Calculated properties

La3AlVS7 (lanthanum aluminum vanadium sulfide) [P6_3], at 600 K / r2SCAN / lattice contribution to the thermal conductivity parallel to a: 1.0 W m⁻¹ K⁻¹ / lattice thermal conductivity κl in the b direction: 1.0 W m⁻¹ K⁻¹ / c-axis phonon thermal conductivity kph: 1.6 W m⁻¹ K⁻¹
Cd2GeAs4 [Pnma], at 300 K / r2SCAN / κL: 3.0 W m⁻¹ K⁻¹ / isotopically pure κph: 3.1 W m⁻¹ K⁻¹ / lattice thermal conductivity including grain-boundary scattering (100 nm grains): 1.5 W m⁻¹ K⁻¹ / lattice thermal diffusivity αL: 1.9 mm²/s / ρc_v: 1.59 MJ/(m³ K) / heat-capacity-weighted anharmonic linewidth (% of frequency): 1.7
γ-TiCu, at 600 K / r2SCAN (remark: metallic, and in good metals electrons carry most of the heat; by r2SCAN, their part is 39 W/(m K) at 300 K; the lattice part leaves out scattering by electrons, so may be too high) / lattice contribution to the thermal conductivity parallel to a: 5.3 W m⁻¹ K⁻¹ / lattice thermal conductivity κl in the b direction: 5.3 W m⁻¹ K⁻¹ / c-axis phonon thermal conductivity kph: 5.0 W m⁻¹ K⁻¹
NaSr3Be3(BO3)3F4 [R3m], at 300 K / r2SCAN / κL: 1.5 W m⁻¹ K⁻¹ / isotopically pure κph: 1.6 W m⁻¹ K⁻¹ / lattice thermal conductivity including grain-boundary scattering (100 nm grains): 1.4 W m⁻¹ K⁻¹ / lattice thermal diffusivity αL: 0.65 mm²/s / ρc_v: 2.36 MJ/(m³ K) / heat-capacity-weighted anharmonic linewidth (% of frequency): 4.0
CuMn(PO4)2 [P2_1/m], at 600 K / r2SCAN+U / κL: 1.8 W m⁻¹ K⁻¹ / isotopically pure κph: 1.8 W m⁻¹ K⁻¹ / lattice thermal conductivity including grain-boundary scattering (100 nm grains): 1.7 W m⁻¹ K⁻¹ / lattice thermal diffusivity αL: 0.61 mm²/s / ρc_v: 2.96 MJ/(m³ K) / heat-capacity-weighted anharmonic linewidth (% of frequency): 5.9
BaLa2PtO5 [P4/mbm], at 300 K / r2SCAN / κL: 2.6 W m⁻¹ K⁻¹ / isotopically pure κph: 2.6 W m⁻¹ K⁻¹ / lattice thermal conductivity including grain-boundary scattering (100 nm grains): 2.2 W m⁻¹ K⁻¹ / lattice thermal diffusivity αL: 1.2 mm²/s / ρc_v: 2.25 MJ/(m³ K) / heat-capacity-weighted anharmonic linewidth (% of frequency): 3.0
Ca4As2S [I-42d], at 300 K / r2SCAN / κL: 1.9 W m⁻¹ K⁻¹ / isotopically pure κph: 1.9 W m⁻¹ K⁻¹ / lattice thermal conductivity including grain-boundary scattering (100 nm grains): 1.7 W m⁻¹ K⁻¹ / lattice thermal diffusivity αL: 1.2 mm²/s / ρc_v: 1.59 MJ/(m³ K) / heat-capacity-weighted anharmonic linewidth (% of frequency): 2.1
beta-CdP2 [P43212], at 600 K / r2SCAN / κL: 3.8 W m⁻¹ K⁻¹ / isotopically pure κph: 3.9 W m⁻¹ K⁻¹ / lattice thermal conductivity including grain-boundary scattering (100 nm grains): 1.7 W m⁻¹ K⁻¹ / lattice thermal diffusivity αL: 2.2 mm²/s / ρc_v: 1.71 MJ/(m³ K) / heat-capacity-weighted anharmonic linewidth (% of frequency): 2.7
CuAuAl2O4 (copper gold aluminum oxide) [P-6m2], at 600 K / r2SCAN / κL: 15 W m⁻¹ K⁻¹ / isotopically pure κph: 15 W m⁻¹ K⁻¹ / lattice thermal conductivity including grain-boundary scattering (100 nm grains): 11 W m⁻¹ K⁻¹ / lattice thermal diffusivity αL: 4.1 mm²/s / ρc_v: 3.59 MJ/(m³ K) / heat-capacity-weighted anharmonic linewidth (% of frequency): 3.1
MgAsS3 [C2/m], at 300 K / r2SCAN+rVV10 / κL: 6.9 W m⁻¹ K⁻¹ / isotopically pure κph: 6.9 W m⁻¹ K⁻¹ / lattice thermal conductivity including grain-boundary scattering (100 nm grains): 4.1 W m⁻¹ K⁻¹ / lattice thermal diffusivity αL: 4.1 mm²/s / ρc_v: 1.69 MJ/(m³ K) / heat-capacity-weighted anharmonic linewidth (% of frequency): 1.4
MgS [R3m], at 600 K / r2SCAN / κL: 13 W m⁻¹ K⁻¹ / isotopically pure κph: 13 W m⁻¹ K⁻¹ / lattice thermal conductivity including grain-boundary scattering (100 nm grains): 9.0 W m⁻¹ K⁻¹ / lattice thermal diffusivity αL: 7.4 mm²/s / ρc_v: 1.76 MJ/(m³ K) / heat-capacity-weighted anharmonic linewidth (% of frequency): 1.9
Bi2NiPtO6 [R3], at 300 K / r2SCAN+U / lattice contribution to the thermal conductivity parallel to a: 4.7 W m⁻¹ K⁻¹ / lattice thermal conductivity κl in the b direction: 4.7 W m⁻¹ K⁻¹ / c-axis phonon thermal conductivity kph: 5.3 W m⁻¹ K⁻¹